DFT results

Task: estimate the DFT (PBEsol) result for the (100) surface of PtNi6 [C2/m] (15.0 Å film).
Answer: work function 4.80 eV